At the DFT-r2SCAN level, Al8GaInN10 [P4/m, tetragonal] shows a reciprocal of the direction-averaged inverse hole effective mass of 1.581 m_0 and an excess enthalpy over a mechanical mixture of I4/m GaAl4N5 and I4/m InAl4N5 of 11.54 meV atom⁻¹.
At the DFT-PBEsol level, AgAl2AuSTe3 [P1, triclinic] shows a reciprocal of the direction-averaged inverse hole effective mass of 0.199 m_0.
According to r2SCAN+D3(BJ), a two-dimensional (2D) nanosheet of Hf4S7Se [Cm, monoclinic] (2-layer-thick film) has a reciprocal of the direction-averaged inverse hole effective mass of 0.259 m_0.
At the vdW-DF3-opt2 level, BrH8ISb2 [P4mm, tetragonal] shows a reciprocal of the direction-averaged inverse hole effective mass of 0.554 m_0, a Voigt–Reuss–Hill shear modulus of 9.53 GPa, a Young's modulus (Voigt–Reuss–Hill average) of 24.46 GPa, a max. Γ phonon freq. (computed cell) of 1905 1/cm, an excess enthalpy over a mechanical mixture of P4/nmm SbH4Br and P4/nmm SbH4I of 4.970 meV atom⁻¹ and a ν (Hill average) of 0.283.
At the DFT-HSE06 level, AlGaLi2SeTe3 [P1, triclinic] shows a reciprocal of the direction-averaged inverse hole effective mass of 0.444 m_0 and an excess enthalpy over a mechanical mixture of C2 Li2Al2SeTe3 and C2 Li2Ga2SeTe3 of 0.456 meV atom⁻¹.
According to DFT-r2SCAN, Be2Sb4SiSn [I-4, tetragonal] (remark: doubtful: the gap is so narrow that the bands may be inverted) has a reciprocal of the direction-averaged inverse hole effective mass of 0.151 m_0.
At the r2SCAN-L level, Ga4In2S3Se2Te [Cm, monoclinic] shows a reciprocal of the direction-averaged inverse hole effective mass of 0.883 m_0.
At the EV93 level, AlCoLa2O6 [R-3, rhombohedral] shows a reciprocal of the direction-averaged inverse hole effective mass of 3.548 m_0.
According to DFT-PBEsol, BaS12Sr [C2, monoclinic] has a reciprocal of the direction-averaged inverse hole effective mass of 0.682 m_0, a max. Γ phonon freq. (computed cell) of 461.7 1/cm and an excess enthalpy over a mechanical mixture of C2/c BaS6 and C2/c SrS6 of 0.535 meV atom⁻¹.
At the DFT-r2SCAN level, Na2S3SeTa2 [P3m1, trigonal] shows a reciprocal of the direction-averaged inverse hole effective mass of 0.607 m_0.
According to AM05, CsHK2O8Se2 [Cm, monoclinic] (remark: doubtful) has a reciprocal of the direction-averaged inverse hole effective mass of 5.299 m_0.
According to r2SCAN+rVV10, NiO2 [P63mc] has a reciprocal of the direction-averaged inverse hole effective mass of 3.834 m_0.
According to DFT (LDA), MgSe3Zn2 [I-4m2, tetragonal] has a reciprocal of the direction-averaged inverse hole effective mass of 0.281 m_0.
According to DFT-PBEsol, BeCd2HgTe4 [I-42m, tetragonal] has a reciprocal of the direction-averaged inverse hole effective mass of 0.159 m_0, a Voigt–Reuss–Hill shear modulus of 18.31 GPa, a Young's modulus (Voigt–Reuss–Hill average) of 48.44 GPa, an elastic constant C11 of 61.08 GPa, an elastic constant C12 of 37.77 GPa and an elastic constant C13 of 37.92 GPa.
According to rev-vdW-DF2, a two-dimensional (2D) nanosheet of I3NbTe [P2/c, monoclinic] (1 ML) (remark: doubtful) has a reciprocal of the direction-averaged inverse hole effective mass of 0.775 m_0.
At the DFT-PBEsol level, NiO4Ta [I41md, tetragonal] shows a reciprocal of the direction-averaged inverse hole effective mass of 0.847 m_0, a Voigt–Reuss–Hill shear modulus of 89.35 GPa, a Young's modulus (Voigt–Reuss–Hill average) of 233.9 GPa, an elastic constant C11 of 383.3 GPa, an elastic constant C12 of 34.50 GPa and an elastic constant C13 of 160.5 GPa.
According to DFT-r2SCAN, CdLi3Rb3S6Zn2 [F222, orthorhombic] (remark: doubtful) has a reciprocal of the direction-averaged inverse hole effective mass of 0.861 m_0.
At the DFT-r2SCAN level, a two-dimensional (2D) nanosheet of Cl4GaOTa [C2, monoclinic] (2-layer-thick film) shows a reciprocal of the direction-averaged inverse hole effective mass of 0.665 m_0.
At the DFT-PBEsol level, Se2TeY2 [Immm, orthorhombic] shows a reciprocal of the direction-averaged inverse hole effective mass of 0.299 m_0, a Voigt–Reuss–Hill shear modulus of 22.51 GPa, a Young's modulus (Voigt–Reuss–Hill average) of 57.11 GPa, a ν (Hill average) of 0.268 and a speed of sound (longitudinal, polycrystalline) of 3.776 km s⁻¹.
According to DFT-r2SCAN, BaHNSr [Cm, monoclinic] (remark: doubtful) has a reciprocal of the direction-averaged inverse hole effective mass of 1.720 m_0.
At the rev-vdW-DF2 level, OPoSr2 [P4/nmm, tetragonal] shows a reciprocal of the direction-averaged inverse hole effective mass of 0.559 m_0.
At the DFT-HSE06 level, Cs2I6Th [Fm-3m, cubic] (remark: doubtful) shows a reciprocal of the direction-averaged inverse hole effective mass of 1.111 m_0.
According to HISS, a two-dimensional (2D) nanosheet of Br6Ge2Pb [C2/m, monoclinic] (3-layer-thick film) (remark: doubtful) has a reciprocal of the direction-averaged inverse hole effective mass of 1.273 m_0.
According to DFT-PBEsol, MgPb3S2SeTe [P1, triclinic] has a reciprocal of the direction-averaged inverse hole effective mass of 0.230 m_0 and an excess enthalpy over a mechanical mixture of Cm MgPb3S3Se and Cm MgPb3Te3Se of 37.09 meV atom⁻¹.